Computed values

A P–vacancy defect pair (PN–VGa) in wurtzite gallium nitride (charge state -3, Cs symmetry) was studied in RPBE at r2SCAN's lattice, where its average distance between the defect P atom and 3 neighboring Ga atoms equals 2.253 Å.